{"formula": "Ni2 Sb2 Zn1 Zr1", "sg": "R3m, rhombohedral", "xc": "r2SCAN meta-GGA", "magnetic moment [μB/atom]": 0.0}
{"formula": "NiSiSe", "sg": "P213", "xc": "r2SCAN meta-GGA", "density [g/cm³]": 5.96, "energy above competing phases [meV/atom]": 230, "cohesive energy [eV/atom]": 4.24}